First-principles data

CrB-type NbB, orientation-averaged, single crystal, diffuse surface scattering (p = 0) by PBEsol + a Boltzmann size-effect model (remark: not checked against measurements; its bulk resistivity comes from a calculation that missed its lab check) → thin-film resistivity at 295 K (5 nm thick) 22.2 μΩ cm, thin-film resistivity at 295 K (10 nm thick) 16.0 μΩ cm, thin-film resistivity at 295 K (20 nm thick) 12.5 μΩ cm, thin-film resistivity at 295 K (50 nm thick) 10.3 μΩ cm